Simulation summary

crystal  method  remark  result
P-6m2 WC(10-10) on R-3m Bi(01-12)  r2SCAN+rVV10  -  work of separation 1.60 J/m²; shortest distance across 2.29 Å; contact potential 1.28 eV
AuSn (10-11) (P6₃/mmc)/KPrTe₂ (10-14) (R-3m)  r2SCAN+rVV10  this method failed a lab check: work of separation  work of separation 0.75 J/m²
Pt₂Si (112) (I4/mmm)/FeCo (110) (Pm-3m)  r2SCAN+rVV10  -  work of separation 3.99 J/m²; shortest distance across 2.49 Å; contact potential 0.32 eV
WS₂ in bilayer form  r2SCAN+rVV10  this method failed a lab check: work of separation  work of separation 0.346 J/m²